Calculated properties

rev-vdW-DF2 predicts that Sc(acac) adsorbed on Al/Sc-terminated Al3Sc(111) (acac: acetylacetonate) has a shortest Sc-Al distance (adsorbate Sc, surface Al) of 2.76 angstrom, a shortest Sc(adsorbate)–Sc(surface) bond length of 3.32 angstrom, a shortest O-Sc distance (adsorbate O, surface Sc) of 2.27 angstrom, a length of the longest C-C bond within the adsorbed species of 1.50 angstrom, a longest Sc-O bond length in the adsorbate of 2.13 angstrom and a longest C-O bond length in the adsorbate of 1.32 angstrom.